CuInO2 (space group P4mm) by PBE+D3(BJ) → DOS near E_F (about ±0.2 eV) 0.295 states/eV per atom, Fermi-surface average of v_F 5.754 10⁵ m/s